HSE06 (relaxed in HSE06) predicts that interstitial H in amorphous InGaZnO4 of low density (5.53 g/cm³) (168-atom sample no. 3) (remark: a learned potential made the glass; the activation energy is too high, to judge by measurements; the highest saddle's energy is only estimated) has an Em (long-range, from the deepest site), q = +1 of 1.42 eV.